{"formula": "clean Ru(0001) surface", "case": "reaction Ta(NMe2)5 → C10H29N5Ta* + H* (by C-H scission; Ta(NMe2)5 = pentakis(dimethylamido)tantalum) at a full inhibitor layer of acetic acid (bound by AcOH → C2H3O2* + ½ H2; 7.6 per nm²), cell footprint 1.57 nm², gas pressure set to 10 Pa", "xc": "transition-state theory on rev-vdW-DF2//r2SCAN+rVV10", "remark": "not checked against measurements; from a constrained structure, not a true saddle; the inhibitors move aside, over an unknown barrier; with estimated vibrations", "Arrhenius activation energy of the reaction from the adsorbed state (250 °C) [eV]": 4.86, "log10 of the rate constant of the reaction from the adsorbed state in s⁻¹ (250 °C)": -37.3, "log10 of the reaction probability per collision (250 °C)": -52.8}
{"formula": "Si diffusion along the Σ = 5 symmetrical [001] tilt boundary on the (310) plane in body-centred cubic Mo", "xc": "DFT-r2SCAN", "remark": "this method missed its lab check", "migration barrier of the Si interstitial or interstitialcy (along [001]) [eV]": 1.82, "migration barrier of the Si interstitial or interstitialcy (along [1-30]) [eV]": 1.82}
{"formula": "amorphous SiO₂ film surface with an areal OH density of 4.1/nm²", "case": "reaction O-H* + HfI4 → O-HfI3* + HI, 1.45 nm² supercell", "xc": "rev-vdW-DF2//r2SCAN+rVV10", "remark": "r2SCAN+rVV10 missed its lab check on barriers; one patch of a glass that a learned potential made; the adsorbed and transition states count from slightly different forms of the surface; the slab has a lower form", "activation barrier (from the adsorbed state) [eV]": 0.51}
{"formula": "amorphous InGaZnO₄ with a low mass density of 5.53 g cm⁻³", "case": "In atom (bonded to 6 O at 2.06 to 2.46 Å), sample 2, generated by quenching, no defect introduced", "xc": "HSE06 on r2SCAN geometries", "remark": "such values missed their lab check, which had only other elements; a learned potential made the glass; the sign means little, as η is near 1", "quadrupole coupling C_Q of ¹¹⁵In [MHz]": 244}
{"formula": "Si(110) at 1 ML H coverage (one H on every top-layer Si)", "case": "reaction Si-H* + Si2H6 → Si-SiH3* + SiH4, cell footprint 1.25 nm², gas pressure set to 10 Pa", "xc": "transition-state theory on HSE06-D3(BJ)//r2SCAN+rVV10", "remark": "r2SCAN+rVV10 missed its lab check on sticking probabilities", "Arrhenius activation energy of the reaction from the adsorbed state (250 °C) [eV]": 2.26, "log10 of the rate constant of the reaction from the adsorbed state in s⁻¹ (250 °C)": -10.4, "log10 of the reverse rate constant in s⁻¹ (250 °C)": -13.2, "log10 of the reaction probability per collision (250 °C)": -23.0}
{"formula": "amorphous SiBCN with 8% H (modelled as Si28B24N54C8H10)", "case": "one NH3 molecule, at one cell's bottleneck, in a ring of 6 Si, 3 B, 2 C and 7 N atoms, centred 1.44 Å from the nearest atom of the undisturbed glass, closest contact N to H 1.99 Å", "xc": "PBE0-D3(BJ) on r2SCAN+rVV10 geometries", "remark": "not checked against measurements; the glass is a bond-switching model; for the intact gas, which may also react with the glass", "barrier to permeation (highest point of the easiest path through the glass, relative to the free gas) [eV]": 0.51}
{"formula": "[GeF₃(OH)(H₂O)₂](aq) + HF(aq) = [GeF₄(H₂O)₂](aq) + H₂O", "xc": "PBE0-D3(BJ)/SMD//B3LYP-D4 with 12 explicit outer waters", "remark": "not checked against measurements, and ωB97M-V/SMD's mean absolute error on binding constants is 1.8 log units", "log10 of the equilibrium constant at 25 °C": 3.7}
{"formula": "(0001)-oriented β-Si₃N₄ with 6.0 NH₂ and 6.0 NH surface species per nm²", "case": "band of the C-H stretch of CH3 bonded to N (the 2nd highest in wavenumber of 3 such; one mode per cell) at the reacting site after the step N-H* + HfCp(NMe2)3 → N-Hf(C5H5)(NMe2)2* + HNMe2, cell area 1.5 nm²", "xc": "DFT-PBEsol", "remark": "not checked against measurements; the product may have lower forms", "infrared intensity (per cell, field normal to the surface) [km/mol]": 0.9}
{"formula": "clean Ir(111) surface", "case": "surface Ir atom (bonded to H and 9 Ir, and to Al of the adsorbate; 0.1 Å above the adsorbate-free surface's top heavy atom) beside reacted AlHMe2 (split into CH3Al (on Ir), H (on Ir) and CH3 (on Ir)), adsorbed at an areal density of 0.98/nm²", "xc": "r2SCAN+rVV10", "remark": "other products may be lower", "bond length Ir-H [Å]": 1.61, "shortest bond length Ir-Ir [Å]": 2.69, "longest bond length Ir-Ir [Å]": 2.82, "bond length Ir-Al (to the adsorbate) [Å]": 2.52}
{"formula": "bare monoclinic HfO2(-111)", "case": "ordered monolayer of the phosphonic acid C12H11O3P (R-PO(OH)2 → RPO3H* + H*, R = biphenyl-4-yl, H* on a surface anion)", "xc": "BEEF-vdW on rev-vdW-DF2 geometries", "remark": "this kind of calculation missed its lab check; at one density or more, a proton has passed between the heads, so the equation gives their average form", "packing density with the lowest energy per molecule (out of 2.29 and 4.58) [molecules/nm²]": 2.29}
{"formula": "gaseous HN(CH3)2", "xc": "ωB97X-D3(BJ)", "dipole moment [D]": 1.07}
{"formula": "vapor-phase ligand metathesis of MoO₂I₂ with SiH(CH₃)₃ giving MoH(O)₂I and SiI(CH₃)₃", "xc": "transition-state theory with Eckart tunneling on r2SCAN-D4//ωB97X-D3(BJ)", "remark": "not checked against measurements", "log10 of the rate constant in cm³ molecule⁻¹ s⁻¹ (100 °C, high-pressure limit)": -27.2, "log10 of the rate constant in cm³ molecule⁻¹ s⁻¹ (200 °C, high-pressure limit)": -24.6, "log10 of the rate constant in cm³ molecule⁻¹ s⁻¹ (300 °C, high-pressure limit)": -22.9, "log10 of the rate constant in cm³ molecule⁻¹ s⁻¹ (400 °C, high-pressure limit)": -21.7}
{"formula": "B-doped polar orthorhombic HfO₂ (Pca2₁) with B on 12.5% of cation sites and charge-compensating vacancies on 3.12% of O sites", "case": "zero pressure, single Hf₂₈B₄O₆₂ SQS realization, uniform (no nucleation or domain walls) switching through the tetragonal phase", "xc": "HSE06 on r2SCAN+rVV10 geometries", "remark": "not checked against measurements; the tetragonal structure is no minimum here, so the path may pass by others", "switching barrier [meV per formula unit]": 110.8}
{"formula": "5-layer stack of MoS2 in AbA CaC BcB CaC AbA stacking", "case": "stacking notation starts at the bottom, capitals mark anions", "xc": "r2SCAN+rVV10", "remark": "not checked against measurements", "valence band maximum relative to the vacuum above (at Γ) [eV]": -5.581, "share of the valence band maximum on layer 1 from the bottom [%]": 8, "share of the valence band maximum on layer 2 from the bottom [%]": 27, "share of the valence band maximum on layer 3 from the bottom [%]": 31, "share of the valence band maximum on layer 4 from the bottom [%]": 27, "share of the valence band maximum on layer 5 from the bottom [%]": 8}
{"formula": "hydroxylated m-ZrO₂(1̄11) with 4.5 bridging OH/nm²", "case": "reaction O-H* + MoO2Cl2 → O-MoO2Cl* + HCl, 1.33 nm² supercell", "xc": "r2SCAN+rVV10", "remark": "this method missed its lab check on barriers; a higher saddle may lie on the way; the saddle covers only part of the step", "transition-state energy (relative to the separated reactants) [eV]": -2.17}
{"formula": "gaseous InH2(NHMe)⁺", "case": "doublet, cation of: dihydrido(methylamido)indium", "xc": "ωB97X-D3(BJ)", "zero-point energy [eV]": 1.764}